Computed values

ωB97M-V/SMD//B3LYP-D4 gives the second intermediate in the aqueous cleavage of the Si-N bond of SiF3-NHSiH3 (a cluster model of silicon nitride) by water (helped by acetic acid) (3 further explicit waters, etchant at 1 mol/L, associative path; at this point: adduct) a Wiberg index of the scissile Si–N bond to the leaving group of 0.77, an IAO-derived charge of the silicon center of 1.95 e, an IAO charge on the leaving N of -1.20 e and a WBI of the newly formed Si–O bond of 0.67.
ωB97M-V/SMD//B3LYP-D4 gives the first intermediate in the wet etching of silicon nitride by OH⁻(aq), modeled as Si-N bond breaking in the Si(NHSiH3)(NH2)2-NH2 cluster (3 further explicit waters, etchant at 1 mol/L, associative path; at this point: adduct) a Wiberg index of the scissile Si–N bond to the leaving group of 0.70, an IAO-derived charge of the silicon center of 1.70 e, an IAO charge on the leaving N of -0.99 e and a WBI of the newly formed Si–O bond of 0.50.
ωB97M-V/SMD//B3LYP-D4 gives the second intermediate in the aqueous cleavage of the Si-N bond of Si(NH2)3-NHBH2 (a cluster model of SiBN) by water (3 further explicit waters, in pure water, associative path; at this point: adduct) a Wiberg index of the scissile Si–N bond to the leaving group of 0.57, an IAO-derived charge of the silicon center of 1.73 e and an IAO charge on the leaving N of -0.90 e.
ωB97M-V/SMD//B3LYP-D4 predicts that the initial intermediate in aqueous-phase Si–N bond breaking by HF in the Si(NH2)3–N(CH3)SiH3 cluster model of SiCN (3 further explicit waters, etchant at 1 mol/L, associative path; at this point: adduct) has a Wiberg index of the scissile Si–N bond to the leaving group of 0.73, an IAO-derived charge of the silicon center of 1.75 e, an IAO charge on the leaving N of -1.02 e and a WBI of the newly formed Si–F bond of 0.45.
ωB97M-V/SMD//B3LYP-D4 gives the fourth intermediate in the aqueous cleavage of the Si-N bond of Si(NH2)2F-NHSiH3 (a cluster model of silicon nitride) by HF2⁻ (3 further explicit waters, etchant at 1 mol/L, associative path; at this point: adduct) a Wiberg index of the scissile Si–N bond to the leaving group of 0.36, an IAO-derived charge of the silicon center of 1.85 e and an IAO charge on the leaving N of -0.93 e.
ωB97M-V/SMD//B3LYP-D4 gives the third transition state in the aqueous cleavage of the Si-N bond of SiF3-NHSiH3 (a cluster model of silicon nitride) by F⁻ (1 further explicit water, etchant at 1 mol/L, associative path; at this point: Si-N breaks) a Wiberg index of the scissile Si–N bond to the leaving group of 0.05, an IAO-derived charge of the silicon center of 2.03 e and an IAO charge on the leaving N of -1.02 e.
ωB97M-V/SMD//B3LYP-D4 predicts that the first intermediate in the aqueous cleavage of the Si-N bond of Si(OH)F2-NHSiH3 (a cluster model of silicon nitride) by F⁻ (3 further explicit waters, etchant at 1 mol/L, associative path; at this point: adduct) has a Wiberg index of the scissile Si–N bond to the leaving group of 0.70, an IAO-derived charge of the silicon center of 1.91 e and an IAO charge on the leaving N of -1.18 e.
ωB97M-V/SMD//B3LYP-D4 predicts that the fifth transition state in the aqueous cleavage of the Si-N bond of SiF3-NHSiH3 (a cluster model of silicon nitride) by water (helped by H3PO4) (3 further explicit waters, etchant at 1 mol/L, associative path; at this point: Si-O breaks) has a Wiberg index of the scissile Si–N bond to the leaving group of 0.52, an IAO-derived charge of the silicon center of 1.98 e and an IAO charge on the leaving N of -0.94 e.
ωB97M-V/SMD//B3LYP-D4 gives the first TS of Si-N bond scission by the OH⁻ ion in aqueous solution (Si(OH)3-NH2 cluster model of silicon nitride) (3 further explicit waters, etchant at 1 mol/L, associative path; at this point: Si-O forms) a Wiberg index of the scissile Si–N bond to the leaving group of 0.74, an IAO-derived charge of the silicon center of 1.87 e, an IAO charge on the leaving N of -1.02 e and a WBI of the forming Si–O bond of 0.17.
ωB97M-V/SMD//B3LYP-D4 predicts that the second transition state in the aqueous cleavage of the Si-N bond of Si(OH)3-NHSiH3 (a cluster model of silicon nitride) by water (helped by NH3) (3 further explicit waters, etchant at 1 mol/L, associative path; at this point: H transfer) has a Wiberg index of the scissile Si–N bond to the leaving group of 0.74, an IAO-derived charge of the silicon center of 1.83 e and an IAO charge on the leaving N of -1.19 e.
ωB97M-V/SMD//B3LYP-D4 gives the fourth transition state in the aqueous cleavage of the Si-N bond of Si(NHSiH3)F2-NHSiH3 (a cluster model of silicon nitride) by water (3 further explicit waters, in pure water, associative path; at this point: Si-N breaks) a Wiberg index of the scissile Si–N bond to the leaving group of 0.19, an IAO-derived charge of the silicon center of 1.94 e and an IAO charge on the leaving N of -0.98 e.
ωB97M-V/SMD//B3LYP-D4 gives the fourth intermediate in the aqueous cleavage of the Si-N bond of Si(NH2)3-N(SiH3)2 (a cluster model of silicon nitride) by HF with H3PO4 (3 further explicit waters, etchant at 1 mol/L, its parts already together, associative path; at this point: adduct) a Wiberg index of the scissile Si–N bond to the leaving group of 0.46, an IAO-derived charge of the silicon center of 1.77 e and an IAO charge on the leaving N of -1.10 e.
ωB97M-V/SMD//B3LYP-D4 predicts that the third transition state in the aqueous cleavage of the Si-N bond of Si(NH2)2-NH in the ring Si(NH2)2NH(SiH2NH)2 (a cluster model of silicon nitride) by HF with H3O⁺ (3 further explicit waters, etchant at 1 mol/L, its parts already together, associative path; at this point: 2 H transfers) has a Wiberg index of the scissile Si–N bond to the leaving group of 0.64, an IAO-derived charge of the silicon center of 1.76 e and an IAO charge on the leaving N of -1.19 e.
ωB97M-V/SMD//B3LYP-D4 gives the first intermediate in the aqueous cleavage of the Si-N bond of SiF3-NH2 (a cluster model of silicon nitride) by F⁻ (3 further explicit waters, etchant at 1 mol/L, associative path; at this point: adduct) a Wiberg index of the scissile Si–N bond to the leaving group of 0.77, an IAO-derived charge of the silicon center of 2.00 e and an IAO charge on the leaving N of -1.03 e.
ωB97M-V/SMD//B3LYP-D4 gives the fourth intermediate in the aqueous cleavage of the Si-N bond of Si(NHSiH3)(NH2)2-NH2 (a cluster model of silicon nitride) by HF with H3O⁺ (3 further explicit waters, etchant at 1 mol/L, its parts already together, associative path; at this point: adduct) a Wiberg index of the scissile Si–N bond to the leaving group of 0.45, an IAO-derived charge of the silicon center of 1.78 e and an IAO charge on the leaving N of -0.76 e.
ωB97M-V/SMD//B3LYP-D4 predicts that the seventh transition state in the aqueous cleavage of the Si-N bond of Si(NH2)2F-N(SiH3)2 (a cluster model of silicon nitride) by water (3 further explicit waters, in pure water, associative path; at this point: Si-N breaks) has a Wiberg index of the scissile Si–N bond to the leaving group of 0.20, an IAO-derived charge of the silicon center of 1.81 e and an IAO charge on the leaving N of -1.12 e.
ωB97M-V/SMD//B3LYP-D4 predicts that the first TS of Si-N bond scission by the OH⁻ ion in aqueous solution (Si(NH2)2F-NHSiH3 cluster model of silicon nitride) (no further explicit waters, etchant at 1 mol/L, associative path; at this point: Si-O forms) has a Wiberg index of the scissile Si–N bond to the leaving group of 0.75, an IAO-derived charge of the silicon center of 1.83 e, an IAO charge on the leaving N of -1.20 e and a WBI of the forming Si–O bond of 0.11.
ωB97M-V/SMD//B3LYP-D4 predicts that the second transition state in the aqueous cleavage of the Si-N bond of SiF3-N(SiH3)2 (a cluster model of silicon nitride) by two HF (3 further explicit waters, etchant at 1 mol/L, its parts already together, associative path; at this point: H transfer) has a Wiberg index of the scissile Si–N bond to the leaving group of 0.61, an IAO-derived charge of the silicon center of 2.02 e and an IAO charge on the leaving N of -1.21 e.
ωB97M-V/SMD//B3LYP-D4 gives the fifth transition state in the aqueous cleavage of the Si-N bond of Si(NH2)F2-NHSiH3 (a cluster model of silicon nitride) by acid hydrolysis with H3O⁺ (3 further explicit waters, etchant at 1 mol/L, associative path; at this point: Si-N breaks and H transfer) a Wiberg index of the scissile Si–N bond to the leaving group of 0.05, an IAO-derived charge of the silicon center of 1.96 e and an IAO charge on the leaving N of -1.02 e.
ωB97M-V/SMD//B3LYP-D4 predicts that the fourth transition state in the aqueous cleavage of the Si-N bond of Si(SiH3)(NH2)2-NHSiH3 (a cluster model of silicon-rich nitride) by HF with H3O⁺ (3 further explicit waters, etchant at 1 mol/L, its parts already together, associative path; at this point: 2 H transfers) has a Wiberg index of the scissile Si–N bond to the leaving group of 0.58, an IAO-derived charge of the silicon center of 1.46 e and an IAO charge on the leaving N of -1.11 e.
ωB97M-V/SMD//B3LYP-D4 predicts that the second TS of H3PO4-promoted hydrolytic Si–N bond scission in aqueous Si(NHSiH3)3-NH2 (a molecular model of silicon nitride) (3 further explicit waters, etchant at 1 mol/L, associative path; at this point: 2 H transfers) has a Wiberg index of the scissile Si–N bond to the leaving group of 0.41, an IAO-derived charge of the silicon center of 1.70 e and an IAO charge on the leaving N of -0.76 e.
ωB97M-V/SMD//B3LYP-D4 gives the first intermediate in the aqueous cleavage of the Si-N bond of SiF2-NH in the ring SiF2NH(SiH2NH)2 (a cluster model of silicon nitride) by HF (3 further explicit waters, etchant at 1 mol/L, associative path; at this point: adduct) a Wiberg index of the scissile Si–N bond to the leaving group of 0.71, an IAO-derived charge of the silicon center of 1.92 e and an IAO charge on the leaving N of -1.19 e.
ωB97M-V/SMD//B3LYP-D4 gives the fifth transition state in the aqueous cleavage of the Si-N bond of Si(NH2)3-NH2 (a cluster model of silicon nitride) by water (helped by H2PO4⁻) (3 further explicit waters, etchant at 1 mol/L, associative path; at this point: 2 H transfers) a Wiberg index of the scissile Si–N bond to the leaving group of 0.57, an IAO-derived charge of the silicon center of 1.71 e and an IAO charge on the leaving N of -0.89 e.
ωB97M-V/SMD//B3LYP-D4 predicts that the intermediate in the aqueous cleavage of the Si-N bond of Si(NHSiH3)3-NH2 (a cluster model of silicon nitride) by F⁻ with NH4⁺ (3 further explicit waters, etchant at 1 mol/L, its parts already together, associative path; at this point: adduct) has a Wiberg index of the scissile Si–N bond to the leaving group of 0.45, an IAO-derived charge of the silicon center of 1.74 e, an IAO charge on the leaving N of -0.77 e and a WBI of the newly formed Si–F bond of 0.42.